{"formula": "SiO2 (amorphous, densified)", "case": "reaction Si-O + HCl → Si-Cl + H-O of one molecule with one Si-O bond, representative scissile bond of 1.62 Å, attacked Si center 4-fold coordinated by O, departing O 2-fold by Si with a bond angle of 139°", "xc": "rev-vdW-DF2 on r2SCAN+rVV10 geometries", "remark": "barely checked against measurements; the glass is a bond-switching model; probably about 0.2 eV too low, to judge by coupled cluster on molecules; the attacked bond doesn't fully break", "TS energy (relative to the isolated molecule and bare glass) [eV]": 2.19, "barrier height from the molecule's lowest-energy configuration adjacent to the bond [eV]": 1.35}
{"formula": "OH-covered a-InGaZnO4 with 6.9 OH nm⁻²", "case": "reaction O-H* + Si2Cl6 → O-Si(SiCl3)Cl2* + HCl (first ligand exchange; SiCl3 = trichlorosilyl), cell cross-section 1.16 nm² parallel to the surface", "xc": "ωB97M-V//r2SCAN+rVV10", "remark": "r2SCAN+rVV10 missed its lab check on barriers; a barrierless path may exist; a higher saddle may lie on the way; a lower path may exist; one patch of a glass that a learned potential made", "apparent activation energy (TS relative to the separated reactants) [eV]": -0.62, "reverse reaction barrier relative to the adsorbed product state [eV]": 0.73}